## InGa4Sb5 (Imm2)
evGW0@r²SCAN results
remark: doubtful
589 nm refractive index: 4.529
extinction coefficient at 589 nm: 0.584